DFT results

r2SCAN+rVV10 and r2SCAN gives barium trisulfide (space group No. 18) a Frohlich constant for electrons of 1.93, a stabilisation energy of the electron polaron of 38 meV, an effective mass of the electron polaron of 0.69 m₀ and a mean longitudinal optical phonon energy of 19 meV. DFT-r2SCAN predicts that magnesium tin nitride (space group No. 33) (at a temperature of 600 K) has a phonon frequency at which cumulative κ_lat reaches 50% of the total of 67 1/cm and a phonon frequency at which cumulative κ_lat reaches 90% of the total of 150 1/cm. r2SCAN + spin-orbit coupling gives p-type transport in In2MgSe2S2 (space group No. 166) a thermoelectric power at 300 K and a carrier density of 1e+18 cm⁻³ of 702 μV/K, a thermoelectric power at 300 K and a carrier density of 1e+19 cm⁻³ of 504 μV/K, a thermoelectric power at 300 K and a carrier density of 1e+20 cm⁻³ of 311 μV/K and a thermoelectric power at 300 K and a carrier density of 1e+21 cm⁻³ of 128 μV/K. DFT-r2SCAN gives Ga2Ba3N4 (space group No. 52) (at a temperature of 300 K) a median velocity of phonons carrying heat along the best-conducting direction of 2.0 km/s and a median phonon lifetime (heat-carrying modes, κ_max direction) of 2.0 ps.